Crystal	Space group	Method	ε_2^inter(3 eV)	ε_2^inter(5 eV)
cubic intermetallic Tb4PtGa12	Im-3m	DFT-r2SCAN	18	8.6